1. IGZO in P2/m, hydrogen at an interstitial site neighboring an oxygen vacancy, Ga and Zn ordered in rows, charge +1, on the O site with 2 Ga at 1.88 to 2.15 Å and 2 Zn at 1.97 Å, atom: Ga with 1 H at 1.77 Å and 4 O at 1.89 to 2.09 Å, 1.8 Å from the defect: r2SCAN meta-GGA Ga Bader charge q (ground state) 1.80 e, Δq_Bader(Ga) relative to the pristine bulk -0.13 e
2. wurtzite gallium(III) nitride, fluorine at an interstitial site neighboring oxygen replacing nitrogen, charge 0: r2SCAN meta-GGA net Bader charge of one gallium atom located 3.2 Å from the centre of the defect 1.61 e, net Bader charge of one nitrogen atom located 3.4 Å from the centre of the defect -1.60 e, net Bader charge of one gallium atom located 3.6 Å from the centre of the defect 1.63 e, net Bader charge of one nitrogen atom located 3.8 Å from the centre of the defect -1.61 e, net Bader charge of one nitrogen atom located 3.9 Å from the centre of the defect -1.62 e
3. beta-gallia in C2/m, tantalum replacing gallium, charge +2, on the Ga site with 6 O at 1.94 to 2.07 Å: r2SCAN meta-GGA mean Bader charge on 4 Ga atoms at 3.4 Å from the defect centre 1.92 e